First-principles data

We ran PBE0-D3(BJ)/SMD//B3LYP-D4 on neutral V–O bond hydrolysis in VO(OH)2–OVO(OH)2 (V2O5 cluster model) in water (extra explicit H2O: 3, medium: pure water, reaction: hydrolysis) (remark: this method missed its lab check; the change with temperature is unreliable; the metal has fewer neighbors than in many solids, so may react far more easily than its film; the metal may hold too few waters; ωB97M-V's barriers on metals are below measured ones; forms with a further bridge, which can be much lower, were left out) and found that its log10 of the Eyring rate per bond in s⁻¹ (80 °C, in pure water) is 1.7 and its log10 of the Eyring rate per bond in s⁻¹ (160 °C, in pure water) is 1.8.
When the Zr-N bond-breaking reaction in wet etching of an oxidized zirconium nitride surface (modeled as the cluster Zr(OH)3-NHZr(OH)3) by aqueous HF2⁻ (extra explicit waters: 3, etchant: 1 M, path: new group binds to the metal first) is calculated with LC-ωPBE-D3(BJ)/SMD//B3LYP-D4 (remark: this method missed its lab check; the change with temperature is unreliable; rough, as its top isn't a saddle; the metal has fewer neighbors than in many solids, so may react far more easily than its film; the metal may hold too few waters; ωB97M-V's barriers on metals are below measured ones; forms with a further bridge, which can be much lower, were left out), the log10 of the Eyring rate per bond in s⁻¹ (80 °C, 1 mol/L of etchant) is 2.6.
When aqueous-phase HCl attack cleaving the Ge–N linkage of the Ge(OH)3-NH2 cluster representing an oxidized germanium nitride surface (microsolvated by 3 additional H2O, c(preassociated etchant) = 1 mol/L, associative path) is calculated with PBE0-D3(BJ)/SMD//B3LYP-D4 (remark: this method missed its lab check; the change with temperature is unreliable), the log10 of the Eyring rate per bond in s⁻¹ (80 °C, 1 mol/L of preassociated etchant) is 7.6.
When the aqueous cleavage of the Si-Ge bond of SiH(SiH3)2-GeH3 (a cluster model of SiGe) by HF (3 further explicit waters, etchant at 1 mol/L, associative path) is calculated with r²SCAN-D4/SMD//B3LYP-D4 (remark: this method missed its lab check; the change with temperature is unreliable; ωB97M-V's barriers for Ge and SiGe are far above those from measured etch rates), the log10 of the Eyring rate per bond in s⁻¹ (80 °C, 1 mol/L of etchant) is -4.1.
When the aqueous cleavage of the Ge-Si bond of Ge(OSiH3)3-SiH3 (a cluster model of SiGe under its native oxide) by HF (3 further explicit waters, etchant at 1 mol/L, direct path with no adduct) is calculated with LC-ωPBE-D3(BJ)/SMD//B3LYP-D4 (remark: this method missed its lab check; the change with temperature is unreliable; ωB97M-V's barriers for Ge and SiGe are far above those from measured etch rates), the log10 of the Eyring rate per bond in s⁻¹ (80 °C, 1 mol/L of etchant) is -18.1.
We ran r²SCAN-D4/SMD//B3LYP-D4 on the aqueous cleavage of the Hf-N bond of Hf(OH)3-NHHf(OH)3 (a cluster model of the oxidised surface of a nitride of Hf) by OH⁻ (3 further explicit waters, etchant at 1 mol/L, hydrolysis) (remark: this method missed its lab check; the change with temperature is unreliable; the metal has fewer neighbors than in many solids, so may react far more easily than its film; the metal may hold too few waters; ωB97M-V's barriers on metals are below measured ones; forms with a further bridge, which can be much lower, were left out) and found that its log10 of the Eyring rate per bond in s⁻¹ (80 °C, 1 mol/L of etchant) is 6.7.
We ran ωB97M-V/C-PCM//B3LYP-D4 on the wet-etch step in which aqueous HF2⁻ breaks the Si-O bond of the SiO2 cluster model SiF3-OSi(OH)2F (3 additional explicit water molecules, 1 M etchant, associative mechanism) (remark: this method missed its lab check; the change with temperature is unreliable) and found that its log10 of the Eyring rate per bond in s⁻¹ (80 °C, 1 mol/L of etchant) is 9.1.
When Si–N bond cleavage by H3PO4 together with H3O⁺ in the silicon nitride cluster model Si(NH2)3-N(SiH3)2 in aqueous solution (microsolvated by 3 additional H2O, c(preassociated etchant) = 1 mol/L, associative path) is calculated with LC-ωPBE-D3(BJ)/SMD//B3LYP-D4 (remark: this method missed its lab check; the change with temperature is unreliable; probably overstates the barrier, as another protonated group would leave first; ωB97M-V's Si-N barriers are far below those from measured etch rates), the log10 of the Eyring rate per bond in s⁻¹ (80 °C, 1 mol/L of preassociated etchant) is 4.9 and the log10 of the Eyring rate per bond in s⁻¹ (160 °C, 1 mol/L of preassociated etchant) is 6.2.
When aqueous-phase Si–N bond breaking by HF in silicon nitride modeled by the Si(NH2)2F-NHSiH3 cluster (1 further explicit water, etchant at 1 mol/L, associative path) is calculated with DLPNO-CCSD(T)/CBS//B3LYP-D4 plus ωB97M-V/SMD solvation (remark: this method missed its lab check; the change with temperature is unreliable; probably overstates the barrier, as another protonated group would leave first; ωB97M-V's Si-N barriers are far below those from measured etch rates), the log10 of the Eyring rate per bond in s⁻¹ (80 °C, 1 mol/L of etchant) is -0.7.
We ran LC-ωPBE-D3(BJ)/SMD//B3LYP-D4 on NH4⁺-assisted cleavage by F⁻ of the Si–O bond in a Si(OSiH3)(OH)2-OSiH3 cluster representing SiO2 in water (microsolvated by 3 additional H2O, c(preassociated etchant) = 1 mol/L, associative path) (remark: this method missed its lab check; the change with temperature is unreliable) and found that its log10 of the Eyring rate per bond in s⁻¹ (80 °C, 1 mol/L of preassociated etchant) is 0.5.
When the aqueous cleavage of the Si-Si bond of Si(SiH3)(OH)2-SiH3 (a cluster model of silicon) by OH⁻ (3 further explicit waters, etchant at 1 mol/L, associative path) is calculated with r²SCAN-D4/SMD//B3LYP-D4 (remark: this method missed its lab check; the change with temperature is unreliable), the log10 of the Eyring rate per bond in s⁻¹ (80 °C, 1 mol/L of etchant) is 5.2.
When the breaking of the germanium-germanium bond in GeF3-GeH3 (a molecular model of germanium) by the HF2⁻ ion in water (3 additional explicit water molecules, 1 M etchant, associative mechanism) is calculated with r²SCAN-D4/SMD//B3LYP-D4 (remark: this method missed its lab check; the change with temperature is unreliable; B3LYP-D4 and ωB97M-V disagree, so the saddle may be misplaced; ωB97M-V's barriers for Ge and SiGe are far above those from measured etch rates), the log10 of the Eyring rate per bond in s⁻¹ (80 °C, 1 mol/L of etchant) is -4.6.